- wurtzite AlN (P63mc, hexagonal), Ge-O pair (Ge_Al–O_N), charge -1, spin 1/2, about C1 symmetry, nucleus: Al with 1 O at 1.84 Å and 3 N at 1.90 to 1.96 Å, 2.77 Å from the atom with the most spin: r2SCAN on HSE06 geometries (remark: this charge is never the stable one; the isotropic part lacks core polarization) ²⁷Al Fermi contact coupling A_iso 72.7 MHz, ²⁷Al dipolar hyperfine coupling b (A∥ = a_iso + 2b) 10.8 MHz
- corundum (Al2O3), Ca-F pair (Ca_Al–F_O), charge -1, spin 1/2, about C1 symmetry, nucleus: Al with 5 O at 1.83 to 2.03 Å, with the most spin: HSE06 (remark: this charge is never the stable one; the isotropic part lacks core polarization) ²⁷Al Fermi contact coupling A_iso 763 MHz, ²⁷Al dipolar hyperfine coupling b (A∥ = a_iso + 2b) 29.7 MHz